compound  symmetry  method  remark  energy of mixing from MoSiGe and WSiGe in the Cmmm structure [meV/atom]
MoWSi2Ge2  Cmmm  optB88-vdW  doubtful: it includes the strain energy of another functional's geometry  1.993